[GGA-PBE] strontium gallium sulfide (SrGa2S4) (Fddd): electronic permittivity = 5.23
[B3LYP] γ-copper monobromide: electronic permittivity = 4.07 [measured: electronic permittivity 4.4 (optical dielectric constant)]
[r2SCAN meta-GGA] phenakite (beryllium orthosilicate), after r2SCAN+rVV10 structural relaxation: electronic permittivity = 2.74
[revPBE+D3] BaZnP2O7 (P-1): electronic permittivity = 3.01
[HSEsol] dilithium tetraborate (Li2B4O7) (I41cd): electronic permittivity = 2.47
[r2SCAN with independent particles and G0W0's gap] rock-salt silver monochloride, single point on the r2SCAN geometry: electronic permittivity = 4.12 [measured: electronic permittivity 4 (table mostly at 300 K)]
[B3LYP] α-beryllium monoxide: electronic permittivity = 2.89 [measured: electronic permittivity 3 (alpha, 300 K, approximate)]
[BLYP] neodymium dititanate (Nd2Ti2O7) (P21): electronic permittivity = 5.24
[HSE06 hybrid DFT] barium gadolinium niobate (Ba2GdNbO6) (I4/m), single point on the r2SCAN geometry (remark: on the structure from r²SCAN): electronic permittivity = 4.27
[HSE06+D3] CdCl2-type nickel dichloride (remark: D3 may have made this false): electronic permittivity = 3.62
[HSEsol] zinc-blende aluminium antimonide: electronic permittivity = 9.98 [measured: electronic permittivity 10.2 (cubic)]
[PBE+D3] normal spinel magnesium aluminium oxide: electronic permittivity = 3.08 [measured: electronic permittivity 3 (square of refractive index)]
[revPBE+D3] xenotime terbium(III) phosphate: electronic permittivity = 3.30
[revPBE+D3] antifluorite Mg2Ge (Fm-3m): electronic permittivity = 15.0 [measured: electronic permittivity 13.9]
[r2SCAN meta-GGA] columbite magnesium metaniobate, using r2SCAN+D4 cell and atomic positions: electronic permittivity = 4.57
[RPBE] ZrTe3O8 (Ia-3): electronic permittivity = 4.32